First-principles data

When the gas-phase dissociative electron attachment e⁻ + AcOMe → CH3C(O)OCH2 + H⁻ (parent molecule: methyl acetate) is calculated with r2SCAN-D4//ωB97X-D3(BJ) (remark: not checked against measurements; a structure keeps a stray imaginary mode), the thermochemical threshold energy at 0 K is 3.28 eV.

We ran RPBE ΔSCF on r2SCAN+rVV10 geometries on a surface Ru atom (bonded to 9 Ru, and to Cl of the adsorbate; 1.2 Å below the adsorbate-free surface's top heavy atom; one of 3 alike) beside reacted SiHCl3 (split into Cl2Si (on O and Ru), H (on Ru) and Cl (on Ru)) on Ru(0001), with a quarter layer of O in hcp hollows (2×2) (coverage 0.99 per nm²) (remark: its lab check passed, but had no case like this; other products may be lower) and found that its core-level Ru 3d5/2 binding energy (from the Fermi level, calibrated to one measured line) is 279.75 eV and its core-level Ru 3d5/2 binding-energy shift (relative to the substrate's own line) is -0.25 eV.

We ran HSE on oxygen vacancy near the a-HfO2/a-InGaZnO4 interface (4.0 Å into the a-InGaZnO4 layer from interface 1, bonded to 3 Ga, E_F at E_V(a-InGaZnO4), reference: O2 molecules) (remark: one site in one model; includes a wider rearrangement of the stack; not converged with the cell's size; a lower structure may be missing; not checked against measurements) and found that its formation energy (charge +2) is -1.86 eV.

We ran harmonic transition-state theory on RPBE//rev-vdW-DF2 on the surface reaction C2H5* → CH3CH* + H* on the Si-terminated MnP-type RhSi(011) surface (axes b < a < c) and found that its log10 of the forward rate constant in s⁻¹ (200 °C) is -0.7, its log10 of the forward rate constant in s⁻¹ (300 °C) is 1.6, its log10 of the forward rate constant in s⁻¹ (400 °C) is 3.2 and its log10 of the backward rate constant in s⁻¹ (300 °C, per site at unit coverages) is 8.9.

When the aqueous cleavage of the Si-O bond of Si(CH3)3-OSi(OH)3 (a cluster model of a silylated oxide or low-k film) by HF (plus 3 explicit H2O, etchant conc. 1 M, proceeding associatively) is calculated with ωB97M-V/SMD//B3LYP-D4 (remark: this method missed its lab check), the electronic energy of the reactant complex relative to the separated reactants is -44.0 kJ/mol, the electronic energy of the first transition state relative to the separated reactants (Si-F forms and 2 H transfers) is 42.7 kJ/mol, the electronic energy of the intermediate relative to the separated reactants (adduct) is 37.7 kJ/mol, the electronic energy of the second transition state relative to the separated reactants (Si-O breaks and 2 H transfers) is 41.9 kJ/mol and the electronic energy of the product complex relative to the separated reactants is -48.6 kJ/mol.

We ran r2SCAN ΔSCF on r2SCAN+rVV10 geometries on a Ga atom (in C2H6Ga; bonded to 2 C, and to Ge of the surface) of reacted GaMe3 (split into C2H6Ga (on Ge) and CH3 (on Ge)) on clean Ge(100)-p(2×2) surface with asymmetric dimers (adsorbed at an areal density of 0.78/nm²) (remark: not checked against measurements; other products may be lower) and found that its core-level Ga 2p3/2 binding-energy shift (relative to Ga bonded to 3 C in gaseous GaMe3) is -1.36 eV, its initial-state part of the Ga 2p3/2 shift (relative to Ga bonded to 3 C in gaseous GaMe3) is 1.15 eV and its final-state (screening) part of the Ga 2p3/2 shift (relative to Ga bonded to 3 C in gaseous GaMe3) is -2.51 eV.

We ran GGA-PBEsol on the band of the N-H stretch of NH bonded to Al and N (one mode per cell) at the reacting site after the step N2H4(g) → N2H3* + H* (at two bonded surface atoms (bare Al and bare N)) on clean AlN(10-10) (slab model with a cell area of 1.2 nm²) (remark: not checked against measurements; the product may have lower forms) and found that its infrared intensity (per cell, field normal to the surface) is 0.3 km/mol.

We ran PBE0-D3(BJ)//ωB97X-D3(BJ) on the gas-phase silylation IrCp(CO)2 + SiH4 → Ir(SiH3)(CO)2 + CpH (remark: not checked against measurements) and found that its reaction enthalpy at 298 K is 140.9 kJ/mol.